Computed values

AgRuF7 (Imma); PBE; E_f -1.56 eV atom⁻¹
CsNa2BP2 (I4/mmm); r2SCAN; calculated density 2.54 g/cm^3; decomposition energy ΔEd (compound minus competing phases) -18 meV atom⁻¹; cohesive energy of the solid 3.17 eV atom⁻¹
YRhP (yttrium rhodium phosphide) (Pnma); r2SCAN; calculated density 7.19 g/cm^3; decomposition energy ΔEd (compound minus competing phases) 51 meV atom⁻¹; electronic density of states at the Fermi level N(EF) 0.55 per eV per atom
BaAl₂Te₄ (barium aluminum telluride) (P4/nbm); HSE06; computed smallest direct band-gap energy Eg,dir 2.26 eV
Sc-Ni-Ga compound Sc₂Ni₂Ga (Immm); r2SCAN; E_f -0.62 eV atom⁻¹
Rb2AgAuTe2 (P2/m); HSE06; computed Eg 1.83 eV
LaTaSiO6 (P1), no spin; PBE; computed smallest direct band-gap energy Eg,dir 3.43 eV
MnMoO4F2 (P1); r²SCAN+U; B0 53 GPa
Cs₂KAgTe (cesium potassium silver telluride) (Cmc2₁); PBE; calculated density 3.34 g/cm^3; decomposition energy ΔEd (compound minus competing phases) 106 meV atom⁻¹; cohesive energy of the solid 1.97 eV atom⁻¹
Na2Nb4O11 (P1); r2SCAN; E_f -2.79 eV atom⁻¹
CrBiTeO₆ (P3̄1c); PBE; E_f -1.37 eV atom⁻¹
NaCN (R3m); r2SCAN; calculated density 1.73 g/cm^3; cohesive energy of the solid 4.70 eV atom⁻¹; vs experiment: NaCN (Fm-3m): density 1.6 g/cm³ (298 K)
Ge₄SbTe₅ (I4/m); r²SCAN+D4; E_f 0.03 eV atom⁻¹
TlInSe₂ (thallium indium selenide) (I4̄m2), without spin polarization; r²SCAN+rVV10; E_f -0.63 eV atom⁻¹
Na₂S (sodium sulfide) (P6̄2m), ion: Na, by: vacancy, directions: 1; r²SCAN (on a learned potential's structures, which DFT didn't relax again where its forces were small, with any size correction from that potential's own relaxations); migration barrier for vacancy-mediated Na diffusion 0.13 eV
CuMnO₃ (copper manganese oxide) (Cmc2₁); r2SCAN; maximum local magnetic moment 2.46 Bohr magnetons; saturation magnetic polarisation Js 0.00 T; energy gain of the FM state over the most stable alternative spin configuration -38 meV per magnetic atom
As₂O₃ (P2₁); HSE06; computed Eg 4.63 eV; vs experiment: As2O3 (phase not stated): band gap 4.0 eV
beta-VTeO₄; r²SCANh; computed smallest direct band-gap energy Eg,dir 3.00 eV; calculated density 4.98 g/cm^3
NaVO₂ (sodium vanadium oxide) (I4₁/a); r2SCAN; E_f -2.37 eV atom⁻¹
GaRuO₄ (gallium ruthenium oxide) (I4₁md), double counting: following, kelvin: 600; PBEsol+DMFT at 600 K, paramagnetic; DMFT spectral gap in the paramagnetic state 0.3 eV; DMFT long-time local moment along one axis in the paramagnetic state, maximum over sites 2.3 Bohr magnetons; maximum DMFT instantaneous local moment √⟨m_z²⟩ 2.60 Bohr magnetons
KNiO₂ (potassium nickel oxide) (P2₁/c); r²SCAN+U; E_f -1.20 eV atom⁻¹
V₃CoB₂ (vanadium cobalt boride) (Amm2); r2SCAN; volume 10.1 Å3/atom
La₂ThFeSb₆ (lanthanum thorium iron antimonide) (C222); the learned potential PET-OMATPES, at its own relaxed structure and not DFT's; mean atomic volume of the MLFF-optimized structure 29.00 Å3/atom; MLIP formation energy (MLIP-relaxed structures) -0.846 eV atom⁻¹; ΔE_MLIP vs. competing phases (all phases MLIP-relaxed) 65 meV atom⁻¹
RbC₆F (P3m1); r²SCAN+rVV10; net spin moment 0.00 μB per atom
Na₃NiFe₂O₆ (sodium nickel iron oxide) (C2/m); r²SCAN+U; E_f -1.64 eV atom⁻¹
BaTa₂O₆ (barium tantalum oxide) (P4/mmm); r2SCAN; computed smallest direct band-gap energy Eg,dir 3.04 eV; vs experiment: BaTa2O6 (tetragonal, P4/mbm): band gap 3.8 eV
Ni-Pd-Zn compound NiPd₃Zn (P4/nmm); r2SCAN (remark: the magnetic order is undecided); maximum local magnetic moment 0.90 Bohr magnetons; saturation magnetic polarisation Js 0.00 T; absolute DOS spin polarization at EF 0.0 %; energy gain of the FM state over the most stable alternative spin configuration 0.0 meV per magnetic atom
BaMgZn₄P₄ (barium magnesium zinc phosphide) (P3̄m1); r2SCAN; net spin moment 0.00 μB per atom
TlAuS (Pmma); r²SCAN+rVV10; B0 33 GPa
Li-Sn compound Li₂Sn (Fm3̄m); PBE; volume 23.5 Å3/atom
MnGa2O4 (Fd-3m); r²SCAN+U; calculated density 5.68 g/cm^3; decomposition energy ΔEd (compound minus competing phases) -48 meV atom⁻¹
MnCrF₆ (manganese chromium fluoride) (P2₁/c); r²SCAN+U; volume 12.1 Å3/atom